DFT results

Task: estimate the r2SCAN meta-GGA result for SrPd2P2 in I4/mmm.
Answer: compliances at 0 K (S11 + S12) 6.04 1/TPa, compliances at 0 K (S13) -2.62 1/TPa and compliances at 0 K (S33) 7.60 1/TPa

Q: What does r2SCAN meta-GGA give for tetragonal Cu2 O4 Sc1 in I4₁/a, tetragonal?
A: The compliances at 0 K (S11 + S12) is 3.00 1/TPa, the compliances at 0 K (S13) is -0.97 1/TPa and the compliances at 0 K (S33) is 3.45 1/TPa.

Q: What does r2SCAN meta-GGA give for Zr5Te4 in I4/m?
A: The compliances at 0 K (S11 + S12) is 7.86 1/TPa, the compliances at 0 K (S13) is -3.10 1/TPa and the compliances at 0 K (S33) is 10.7 1/TPa.

Q: What does r2SCAN meta-GGA give for MnP-type PdGe in Pnma?
A: The compliances at 0 K (S11) is 9.47 1/TPa, the compliances at 0 K (S22) is 15.9 1/TPa, the compliances at 0 K (S33) is 9.54 1/TPa, the compliances at 0 K (S12) is -6.46 1/TPa, the compliances at 0 K (S13) is -0.92 1/TPa and the compliances at 0 K (S23) is -6.32 1/TPa.

Task: estimate the r2SCAN meta-GGA result for rhombohedral gallium fluoride in R3̄c, rhombohedral.
Answer: compliances at 0 K (S11 + S12) 20.1 1/TPa, compliances at 0 K (S13) -5.08 1/TPa and compliances at 0 K (S33) 9.50 1/TPa

Task: estimate the r2SCAN meta-GGA result for Ba2PrSbO6 in R-3.
Answer: compliances at 0 K (S11 + S12) 4.60 1/TPa, compliances at 0 K (S13) -2.25 1/TPa and compliances at 0 K (S33) 7.55 1/TPa

Q: What does r2SCAN+rVV10 give for graphite (C) in P63/mmc?
A: The compliances at 0 K (S11 + S12) is 0.79 1/TPa, the compliances at 0 K (S13) is 0.09 1/TPa and the compliances at 0 K (S33) is 25.5 1/TPa.

Task: estimate the r2SCAN meta-GGA result for tetragonal magnesium boron nitride in P4/mmm, tetragonal.
Answer: compliances at 0 K (S11 + S12) 3.60 1/TPa, compliances at 0 K (S13) -0.67 1/TPa and compliances at 0 K (S33) 3.84 1/TPa